r2SCAN run on Ba4Cu8Te5Se3 [Pm] (remark: doubtful: it includes the strain energy of another functional's geometry) finished: energy of mixing from BaCu2Te2 and BaCu2Se2 in the Pnma structure = 6.307 meV/atom